DFT results

At the DFT (r2SCAN) level, arsenopyrite-type FeAsTe shows a band edge's slope at 300 K (valence edge at a fixed lattice) of 0.16 meV/K, a band edge's zero point shift (valence edge at a fixed lattice) of 30 meV and a band edge's shift at 300 K (valence edge at a fixed lattice) of 59 meV.

According to DFT (r2SCAN), Mg₂FeH₆ (Fm-3m, no. 225) has a band edge's slope at 300 K (conduction edge at a fixed lattice) of -0.12 meV/K, a band edge's zero point shift (conduction edge at a fixed lattice) of -132 meV and a band edge's shift at 300 K (conduction edge at a fixed lattice) of -150 meV.

According to DFT (r2SCAN), Sr₆TiO₈ (Fm-3m, no. 225) has a band edge's slope at 300 K (conduction edge at a fixed lattice) of -0.36 meV/K, a band edge's zero point shift (conduction edge at a fixed lattice) of -267 meV and a band edge's shift at 300 K (conduction edge at a fixed lattice) of -307 meV.

At the DFT (r2SCAN) level, MgCd3Te4 (P-43m) shows a band edge's slope at 300 K (valence edge at a fixed lattice) of 0.22 meV/K, a band edge's zero point shift (valence edge at a fixed lattice) of 29 meV and a band edge's shift at 300 K (valence edge at a fixed lattice) of 80 meV.

According to DFT (r2SCAN), Ba₂MgB₂S₆ (C2/m, no. 12) has a band edge's slope at 300 K (conduction edge at a fixed lattice) of -0.24 meV/K, a band edge's zero point shift (conduction edge at a fixed lattice) of -95 meV and a band edge's shift at 300 K (conduction edge at a fixed lattice) of -141 meV.

At the DFT (r2SCAN) level, ordered Ga₀.₁₂₅Al₀.₈₇₅N (Cm, no. 8) shows a band edge's slope at 300 K (valence edge at a fixed lattice) of 0.18 meV/K, a band edge's zero point shift (valence edge at a fixed lattice) of 189 meV and a band edge's shift at 300 K (valence edge at a fixed lattice) of 214 meV.

At the DFT (r2SCAN) level, PrCl₂F (P6₃/mmc, no. 194) shows a band edge's slope at 300 K (conduction edge at a fixed lattice) of -0.28 meV/K, a band edge's zero point shift (conduction edge at a fixed lattice) of -128 meV and a band edge's shift at 300 K (conduction edge at a fixed lattice) of -173 meV.

According to DFT (r2SCAN), TiGe₂O₆ (C2/c, no. 15) has a band edge's slope at 300 K (valence edge at a fixed lattice) of 0.66 meV/K, a band edge's zero point shift (valence edge at a fixed lattice) of 337 meV and a band edge's shift at 300 K (valence edge at a fixed lattice) of 467 meV.